Calculated properties

AgCrTe2(11-20) surface (P-3m1), t_film = 4.2 Å
functional: HSE06
remark: doubtful: this k-mesh is coarse for a metal
vacuum work function: 5.19 eV

ordered W0.5Mo0.5Si2(110) surface (Cmme), t_film = 3.9 Å
functional: PBE
vacuum work function: 4.85 eV